Calculated properties

- Si28B6P4O75 glass (a borophosphosilicate with Si, B and P in the atomic proportions 14:3:2), reaction P=O + NH3 → P(NH2)-OH of one molecule with one P=O bond, at one 1.45 Å bond picked as typical, with the attacked P bonded to O at 1.45, O at 1.57, O at 1.57 and O at 1.60 Å, and the double bond's O to 1 P: rev-vdW-DF2 on r2SCAN+rVV10 geometries (remark: barely checked against measurements; the glass is a bond-switching model; probably about 0.2 eV too low, to judge by coupled cluster on molecules) barrier height ΔE‡ relative to the infinitely separated molecule and glass 1.42 eV
- ruthenium (P6_3/mmc), under a constant hydrostatic pressure of 8 GPa, in tension along [2-1-10], other stresses relaxed, stress and strain counted from the hydrostatic state: DFT (PBEsol) (remark: not checked against measurements) theoretical tensile strength, taken at the first true-stress peak 35.0 GPa, ε_eng at peak tensile stress 12.5 %
- Si3N4 on the polar planes of GaN, N atom (bonded to 3 Si at 1.63 to 1.80 Å; 3.8 Å from the defect's centre; 4.1 Å into the amorphous Si3N4 from the interface at the Ga face (0001) of GaN) at an N vacancy (charge -1; 5.5 Å into the amorphous Si3N4 from the interface at the Ga face (0001) of GaN) in a stack: r2SCAN ΔSCF on HSE06 geometries (remark: atoms' shifts narrowly missed their lab check; one small model of the interface; includes a wider rearrangement of the stack; atoms move off their sites; a bond of the stack has broken) N 1s CLS vs. the same atom with the defect absent -1.18 eV
- gaseous TaCl3(NMe2), name: trichloro(dimethylamido)tantalum: ωB97X-D3(BJ) ZPE 2.341 eV
- MnCl2(10-14) slab, reaction Mn* + 2 Cl* + CH4(g) → Mn vacancy + MnCl(CH3)(g) + HCl(g) at a top Mn atom (originally bonded to 5 Cl), 1.58 nm² cell: ωB97M-V//r2SCAN+rVV10 (remark: r2SCAN+rVV10 missed its lab check on which materials etch) overall reaction energy per atom removed 5.14 eV
- the aqueous cleavage of the Si-H bond of Si(SiH3)(PH2)(OH)-H (a cluster model of silicon with phosphorus) by OH⁻, 3 further explicit waters, etchant at 1 mol/L, associative path: DLPNO-CCSD(T)/CBS//B3LYP-D4 plus ωB97M-V/SMD solvation (remark: this method missed its lab check) G(product complex) − G(separated reactants) at 25 °C -91.5 kJ mol⁻¹
- molybdenum (Im-3m), W solute atom at the (110) surface, unreconstructed, with the step along [1-11], on the vicinal (5 4 -1) surface with terraces 11.5 Å wide, one W per 8.1 Å of step, relative to W in place of a top-layer Mo atom in the terrace's middle: r2SCAN+rVV10 on rescaled PBEsol geometries (remark: not checked against measurements) site energy E_site of an impurity substituting for a host Mo atom in the step-edge row 0.14 eV, substitutional site energy at a surface-layer Mo position at the step bottom -0.13 eV, site energy as a step-attached adatom (extra Mo atom referenced to the bulk) 1.00 eV, site energy as a terrace adatom (extra Mo atom referenced to the bulk) 1.78 eV
- clean Cu(111) surface, reaction toluidine → C7H8N* + H* (by C-H scission; toluidine = p-toluidine), 0.88 nm² cell: RPBE//r2SCAN+rVV10 (remark: r2SCAN+rVV10 missed its lab check on barriers) energy barrier with respect to the adsorbed state 1.82 eV, ΔE‡ relative to the separated reactants 2.37 eV
- CHCCHC(ads) → CHCCC(ads) + H(ads) on Al-terminated θ-phase CuAl2(001): harmonic transition-state theory on RPBE//rev-vdW-DF2 (remark: the surface itself rearranges) decadic logarithm of the forward rate coefficient in s⁻¹ at 200 °C 2.6, decadic logarithm of the forward rate coefficient in s⁻¹ at 300 °C 4.6, decadic logarithm of the forward rate coefficient in s⁻¹ at 400 °C 5.9
- adsorbate-free CoSi2(111) cut to expose an intact Si-Co-Si sandwich layer, F atom (in CF2; bonded to C; one of 2 alike) of reacted CF3 (split into CF2 (on Co and Si) and F (on Si)), coverage 0.91 per nm²: r2SCAN+rVV10 (remark: other products may be lower) interatomic distance between bonded F and C atoms 1.35 Å, Δz above the uppermost heavy atom of the adsorbate-free surface 2.1 Å
- gas-phase reaction SiH2(NMe2)2 → SiH2(NMe2) + NMe2: ωB97M-V//PBE0-D3(BJ) (remark: not checked against measurements) ΔH_diss(298 K) of the bond 391.1 kJ mol⁻¹, reaction Gibbs energy, Δ_rG, at T = 298 K and p = 1 bar 333 kJ mol⁻¹, reaction Gibbs energy, Δ_rG, at T = 500 K and p = 1 bar 292 kJ mol⁻¹, reaction Gibbs energy, Δ_rG, at T = 700 K and p = 1 bar 251 kJ mol⁻¹
- S solute at the fcc Rh Σ3 (111)[1-10] STGB (coherent twin), substituting for Rh, 1.33 solute atoms per nm²: r2SCAN + Landauer transport (remark: this method missed its lab check on pure metals' clean boundaries; may not be converged) ΔRA relative to the clean boundary 0.0969 fΩ m², RA 0.171 fΩ m², 1 − T̄ (T̄ = mean electron transmission probability) 27.4 %, G/A (Landauer) 1.606 ×10¹⁵ S/m²
- Sb-doped wurtzite GaN with Sb on 4.17% of cation sites, stress-free, one quasi-random Ga46Sb2N48 cell: DFT-LDA (remark: not checked against measurements; functionals disagree widely) squared thickness-mode coupling factor k_t² 0.1 %
- As vacancy near the Al2O3/cation-terminated In0.5Ga0.5As(001) interface, 1.9 Å into the In0.5Ga0.5As from interface 2, the lower cation-terminated (001) face of In0.5Ga0.5As against Al2O3, at a site bonded to 2 Ga + 2 In: DFT (r2SCAN) (remark: one site in one model; a metastable level in HSE06; the defect moves or rebonds away from this site; the same calculation in HSE06 missed its lab check) energy of the +3/+2 transition level relative to the valence-band edge of In0.5Ga0.5As 0.16 eV
- the gas-phase oxidative addition Mo(CO)5 + CH4 → MoH(CH3)(CO)5: PBE0-D3(BJ)//ωB97X-D3(BJ) (remark: the same calculation in ωB97M-V missed its lab check on transition metals' reaction enthalpies) ΔH_rxn at 298 K 88.1 kJ mol⁻¹
- (0001) surface of GaN, three quarters of its topmost gallium atoms capped by NH2 and the remainder by NH3, after exchanging 8.6 NH2 per square nanometer for fluorine, 1.05 nm² cell: r2SCAN+rVV10 (remark: the polar slab has an unscreened field) n_bb,broken per simulation cell 0.0
- amorphous Ga-Zn mixed oxide with a molar Ga-to-Zn ratio of 1:5, O atom (bonded to 1 Ga and 3 Zn; 3.21 Å from the defect) at interstitial H (charge -1; as a hydroxyl; nearest metals Zn at 2.3 Å, Zn at 2.4 Å, Ga at 2.5 Å, Zn at 2.5 Å and Zn at 2.6 Å): HSE06 on r2SCAN geometries (remark: such values missed their lab check; a learned potential made the glass; it may ionize in a larger cell; metals trap two of the electrons, and in HSE06 such forms are almost never as stable as charge +1; includes a lasting rearrangement of the glass) C_Q (e²qQ/h) of ¹⁷O 1.57 MHz
- ferroelectric orthorhombic zirconia, point defect As_O, on the 4a site with 3 Zr + 1 O neighbours at a mean 2.23 Å: hybrid DFT (HSE06) distance between As and its nearest neighbor O in the +5 charge state 1.79 Å, off-center displacement of As (charge state +5) 1.60 Å, distance between As and its nearest neighbor O in the +3 charge state 1.84 Å, off-center displacement of As (charge state +3) 1.23 Å, distance between As and its nearest neighbor O in the +1 charge state 1.90 Å, off-center displacement of As (charge state +1) 0.74 Å
- α-quartz SiO2 (P3221), Hg on Si's site, charge -2, atom: O with 1 Si at 1.57 Å and 1 Hg at 2.13 Å, 2.1 Å from the defect: DFT (r2SCAN) QTAIM atomic charge of O in the ground state -1.40 e, change in O Bader charge relative to the perfect crystal 0.22 e
- antipolar o-HfO2 (Pbca) with 6.25% Al cation substitution compensated by 1.56% vacancies on the O sublattice, clamped to the polar phase's (001) plane at +3% biaxial strain, in its own lowest orientation, one quasi-random Hf30Al2O63 cell: DFT-LDA (remark: not checked against measurements) minimum pseudocubic lattice parameter 4.816 Å, intermediate pseudocubic lattice constant 5.107 Å, longest pseudocubic axis 5.322 Å
- gas-phase dissociative electron attachment e⁻ + Ru(EtCp)Et → RuEt + EtCp⁻: PBE0-D3(BJ)//ωB97X-D3(BJ) (remark: not checked against measurements; a species has a lower, rearranged form) thermodynamic threshold (T = 0 K) 2.47 eV
- oxygen vacancy (V_O) close to the interface between amorphous HfO2 and amorphous In3GaZn2O8, 2.8 Å into the amorphous In3GaZn2O8 from interface 2, total charge +1, reaction: H in the O vacancy → the vacancy + H on a nearby anion: HISS (remark: one path at one site in one model; the reactants have a lower arrangement; not checked against measurements) forward barrier height 1.44 eV
- Pca2_1 HfO2 (100) slab in vacuum (6 cation layers), polar axis c, 1×2 cell, bare, doped with 2 N for O and 1 O vacancy per 51 Å² cell, dopants in the second cation layer: LDA on r2SCAN+rVV10 geometries (remark: not checked against measurements) E_sol (NH3 in, H2O out) 2.957 eV per N, change in vacuum-level offset upon doping (face nearer the dopants minus far face) 0.21 eV
- bare TiSi2(001) in the C54 phase, reaction [C6H6N]* + Ru(tmm)(CO)3 → [C6H6N]Ru(tmm)(CO)2* + CO (Ru(tmm)(CO)3 = tricarbonyl(trimethylenemethane)ruthenium) at a full inhibitor layer of aniline (bound by aniline → C6H6N* + H*; 4.5 per nm²), less one molecule per cell,, 1.57 nm² cell, gas at 10 Pa: transition-state theory on optB88-vdW//r2SCAN+rVV10 (remark: not checked against measurements; from a constrained structure, not a true saddle; the final products' energy is unknown; the slab has a lower form; with estimated vibrations) log10(net TOF / s⁻¹) at 150 °C, without competing reactions -32.3, log10(net TOF / s⁻¹) at 250 °C, without competing reactions -26.5, log10(net TOF / s⁻¹) at 350 °C, without competing reactions -22.6